WPt4Al3 in P4/mmm by PET-OMat-S (machine-learned potential) => elastic constant C44 70.87 GPa, Poisson's ratio (Hill average) 0.354, longitudinal speed of sound in a polycrystal 4.504 km/s, transverse speed of sound in a polycrystal 2.141 km/s, elastic Debye temperature 291.6 K
In3GaP2Sb2 in R3m, rhombohedral by HSE06 => elastic constant C44 26.72 GPa, Poisson's ratio (Hill average) 0.269, Vickers hardness (empirical estimate) 4.684 GPa, longitudinal speed of sound in a polycrystal 4.343 km/s, transverse speed of sound in a polycrystal 2.440 km/s, elastic Debye temperature 264.1 K
MgYZr2C in P4/mmm, tetragonal by PET-OMAD-S (machine-learned potential) => elastic constant C44 53.61 GPa, Poisson's ratio (Hill average) 0.236, longitudinal speed of sound in a polycrystal 6.014 km/s, transverse speed of sound in a polycrystal 3.536 km/s, elastic Debye temperature 427.9 K
In4GaPSb4 in R3m, rhombohedral by SevenNet-l3i5 (machine-learned potential) => elastic constant C44 13.19 GPa, Poisson's ratio (Hill average) 0.338, Vickers hardness (empirical estimate) 2.122 GPa, longitudinal speed of sound in a polycrystal 3.315 km/s, transverse speed of sound in a polycrystal 1.642 km/s, elastic Debye temperature 170.4 K
CaMgPd6 in P4/mmm, tetragonal by PET-MAD-S 1.6 (machine-learned potential) => elastic constant C44 50.35 GPa, Poisson's ratio (Hill average) 0.374, longitudinal speed of sound in a polycrystal 4.071 km/s, transverse speed of sound in a polycrystal 1.825 km/s, elastic Debye temperature 242.6 K
Ag2CdSnTe4 in I-42m, tetragonal by PBEsol => elastic constant C44 19.17 GPa, Poisson's ratio (Hill average) 0.364, longitudinal speed of sound in a polycrystal 3.212 km/s, transverse speed of sound in a polycrystal 1.486 km/s, elastic Debye temperature 155.7 K
Ra2ZnWO6 in Fm-3m, cubic by LDA => elastic constant C44 91.64 GPa, Poisson's ratio (Hill average) 0.335, longitudinal speed of sound in a polycrystal 4.745 km/s, transverse speed of sound in a polycrystal 2.363 km/s, elastic Debye temperature 332.9 K
Mg2ScCu in I4/mmm, tetragonal by PET-OMat-S (machine-learned potential) => elastic constant C44 37.14 GPa, Poisson's ratio (Hill average) 0.287, longitudinal speed of sound in a polycrystal 5.174 km/s, transverse speed of sound in a polycrystal 2.826 km/s, elastic Debye temperature 347.6 K
SrAg2S2 in I4_1/amd, tetragonal by PET-OMAD-S (machine-learned potential) => elastic constant C44 9.08 GPa, Poisson's ratio (Hill average) 0.334, longitudinal speed of sound in a polycrystal 3.407 km/s, transverse speed of sound in a polycrystal 1.703 km/s, elastic Debye temperature 200.5 K
Y2CdCu3 in P4mm, tetragonal by PET-OMat-S (machine-learned potential) => elastic constant C44 25.64 GPa, Poisson's ratio (Hill average) 0.345, longitudinal speed of sound in a polycrystal 3.893 km/s, transverse speed of sound in a polycrystal 1.895 km/s, elastic Debye temperature 235.9 K
Al2LaPtGa in I4mm, tetragonal by PET-MAD-S 1.6 (machine-learned potential) => elastic constant C44 45.32 GPa, Poisson's ratio (Hill average) 0.291, longitudinal speed of sound in a polycrystal 4.142 km/s, transverse speed of sound in a polycrystal 2.248 km/s, elastic Debye temperature 274.9 K
LaPtSi2 in R-3m, rhombohedral by PET-OMAD-S (machine-learned potential) => elastic constant C44 63.38 GPa, Poisson's ratio (Hill average) 0.290, longitudinal speed of sound in a polycrystal 4.684 km/s, transverse speed of sound in a polycrystal 2.548 km/s, elastic Debye temperature 316.7 K
Ba3Au2Cd2As4 in P-3m1, trigonal by PBEsol => elastic constant C44 27.15 GPa, Poisson's ratio (Hill average) 0.264, longitudinal speed of sound in a polycrystal 3.604 km/s, transverse speed of sound in a polycrystal 2.040 km/s, elastic Debye temperature 226.3 K
Ge7S2SeTe4 in R3m, rhombohedral by PET-MAD-S 1.6 (machine-learned potential) (remark: doubtful: the cell is unstable against strain in DFT) => elastic constant C44 31.45 GPa, Poisson's ratio (Hill average) 0.213, longitudinal speed of sound in a polycrystal 3.300 km/s, transverse speed of sound in a polycrystal 1.994 km/s, elastic Debye temperature 223.3 K
Rh3CuAl2 in P4/mmm, tetragonal by MACE-MPA-0 (machine-learned potential) => elastic constant C44 117.6 GPa, Poisson's ratio (Hill average) 0.282, longitudinal speed of sound in a polycrystal 6.009 km/s, transverse speed of sound in a polycrystal 3.309 km/s, elastic Debye temperature 462.4 K
Li2AlBS4 in I-4, tetragonal by MACE-MPA-0+D3(BJ) (machine-learned potential) => elastic constant C44 44.92 GPa, Poisson's ratio (Hill average) 0.313, longitudinal speed of sound in a polycrystal 6.795 km/s, transverse speed of sound in a polycrystal 3.542 km/s, elastic Debye temperature 460.7 K
ordered LaP0.5As0.5 in R-3m, rhombohedral by PET-OMAD-S (machine-learned potential) => elastic constant C44 37.80 GPa, Poisson's ratio (Hill average) 0.396, longitudinal speed of sound in a polycrystal 4.029 km/s, transverse speed of sound in a polycrystal 1.674 km/s, elastic Debye temperature 185.7 K
Cd6SSe4Te in P3m1 by PET-MAD-S 1.6 (machine-learned potential) => elastic constant C44 12.97 GPa, Poisson's ratio (Hill average) 0.354, longitudinal speed of sound in a polycrystal 3.531 km/s, transverse speed of sound in a polycrystal 1.680 km/s, elastic Debye temperature 182.7 K
Ta4NbVC3 in P3m1, trigonal by MACE-MPA-0 (machine-learned potential) => elastic constant C44 77.59 GPa, Poisson's ratio (Hill average) 0.321, longitudinal speed of sound in a polycrystal 5.692 km/s, transverse speed of sound in a polycrystal 2.921 km/s, elastic Debye temperature 409.6 K
AgCu7 in P4/mmm, tetragonal by EAM (force field) => elastic constant C44 57.74 GPa, Poisson's ratio (Hill average) 0.377, longitudinal speed of sound in a polycrystal 4.145 km/s, transverse speed of sound in a polycrystal 1.843 km/s, elastic Debye temperature 265.3 K
BaPdZn3 in I4mm, tetragonal by PET-OMAD-S (machine-learned potential) => elastic constant C44 25.26 GPa, Poisson's ratio (Hill average) 0.354, longitudinal speed of sound in a polycrystal 3.360 km/s, transverse speed of sound in a polycrystal 1.596 km/s, elastic Debye temperature 194.3 K
W2MoPt in P4/mmm, tetragonal by PET-OMAD-S (machine-learned potential) => elastic constant C44 177.7 GPa, Poisson's ratio (Hill average) 0.337, longitudinal speed of sound in a polycrystal 5.019 km/s, transverse speed of sound in a polycrystal 2.490 km/s, elastic Debye temperature 335.4 K
Al2CO (aluminum monoxycarbide) in P-4m2, tetragonal by MACE-MPA-0 (machine-learned potential) => elastic constant C44 113.8 GPa, Poisson's ratio (Hill average) 0.273, longitudinal speed of sound in a polycrystal 9.926 km/s, transverse speed of sound in a polycrystal 5.544 km/s, elastic Debye temperature 819.4 K
BaYS2F in P4/mmm, tetragonal by PET-MAD-S 1.6+D3(BJ) (machine-learned potential) => elastic constant C44 22.54 GPa, Poisson's ratio (Hill average) 0.261, longitudinal speed of sound in a polycrystal 5.321 km/s, transverse speed of sound in a polycrystal 3.026 km/s, elastic Debye temperature 344.2 K